First-principles data

orthorhombic Ca8Pd5AuZn2 (Fmm2, orthorhombic) (Fmm2-ordered, unlike-pair fraction 50%) was studied in r2SCAN+SOC (remark: doubtful: it includes the strain energy of another functional's geometry), where its E − E(Fmm2 order, 33% unlike pairs) equals 14.12 meV/atom.